1. Ga2B2P3Sb in R3m, +4.5% biaxial strain in the (0001) plane: HSE06 conduction-band effective mass 0.20 m0
2. Rb2K2CdBi2 in R-3m, +1% biaxial strain in the (10-10) plane: r2SCAN average volume per atom 50.1 Å³/atom
3. VPtS2Se2 in Pm, on the lattice of TaPtS2Se2: HSE06+D3(BJ) net magnetization 0.17 Bohr magnetons per atom
4. CaTl2Se2O8 in R-3m, on the lattice of SrTl2Se2O8: HSE06 conduction-band effective mass 1.12 m0
5. Ti2Mo2C3 in R-3m: PET-OMat-S (machine-learned potential) formation enthalpy -0.34 eV/atom
6. Hf2TaCo9 in R-3m: r2SCAN length of lattice vector a 4.679 Å, cell length c 23.24 Å, calculated density 12.08 g/cc, nearest-neighbor distance averaged over all atoms 2.416 Å, min. Ta–1NN distance 2.702 Å, largest Ta–ligand distance in the first coordination shell 3.183 Å
7. Mo2VN in P63/mmc: SevenNet-0 (machine-learned potential) wavenumber of the lowest-lying optical phonon at the Brillouin zone centre (negative if imaginary) 20.83 cm-1
8. AlInPSb in Pm: MACE-MPA-0 (machine-learned potential) B_0 58 GPa